Computed values

When Li5SbSe4 (Immm) is calculated with DFT (r2SCAN), the CBM effective mass is 0.40 m0.